NaGaBr4 (Pnma, orthorhombic), (1 0 0) facet, 2 Br termination above Na by r²SCAN+rVV10 → directionally averaged tensile surface stress 0.0 N/m
Li2Sm2Ge3 (Cmcm), (001) surface, ending in LiGe over Sm2Ge by DFT-r2SCAN → directionally averaged tensile surface stress 2.1 N/m